DFT results

compound & space group & functional & remark & relative energy E_rel (reference: F-43m ordering) [meV/atom] \\
\hline
tetragonal ordered Ba0.5Sr0.5Hf0.5Ti0.5O3 & P4/nmm, tetragonal & GGA-PBE & - & 8.914 \\
NaAgO & P4/nmm & GGA-PBEsol & - & -35.60 \\
orthorhombic TiSiO4 & Pmma, orthorhombic & SevenNet-0 (machine-learned potential) & - & 23.28 \\
NbNiSi & P4222 & r²SCAN & doubtful: it includes the strain energy of another functional's geometry & 329.2 \\
tetragonal LaPbAlTiO6 & P4/nmm, tetragonal & GGA-PBEsol & - & 8.080 \\
tetragonal BaPbTiSnO6 & P4/nmm, tetragonal & GGA-PBEsol & - & 1.309 \\
InAlSb2 & R3m & GGA-PBEsol & - & 0.009 \\
tetragonal ZrNF & P4_2/mmc, tetragonal & TPSS & doubtful: it includes the strain energy of another functional's geometry & 287.0 \\
tetragonal MnCoS & P4/nmm, tetragonal & GGA-PBEsol & doubtful & 66.35 \\
CsKWF6 & P4/nmm & GGA-PBEsol & doubtful: it includes the strain energy of another functional's geometry & -6.486 \\
CsRbSCl6 & P42/mmc & GGA-PBEsol & - & -0.517 \\
ZrPtSi & P4222 & DFT-LDA & doubtful: it includes the strain energy of another functional's geometry & 508.2 \\